Simulation summary

Q: What does LAK on r²SCAN geometries give for an O atom (bonded to 2 Ga and 1 Zn; 3.53 Å from the defect) at interstitial H (charge -1; as a hydroxyl; nearest metals Ga at 2.3 Å, Zn at 2.6 Å, Ga at 2.7 Å, Ga at 3.0 Å and In at 3.6 Å) in low-density amorphous InGaZnO₄ (5.24 g/cm³) (remark: such values missed their lab check; a learned potential made the glass; metals trap two of the electrons, and in HSE06 such forms are almost never as stable as charge +1)?
A: The ¹⁷O QCC (C_Q) is 4.87 MHz.